First-principles data

With optB88-vdW, we obtain for Lu₄Zr₃TiO₁₄ (space group R3̄m, no. 166) (remark: doubtful: it includes the strain energy of another functional's geometry) an enthalpy of mixing ΔH_mix from the Fd3̄m end members Lu₂Ti₂O₇ and Lu₂Zr₂O₇ of 2.617 meV atom⁻¹.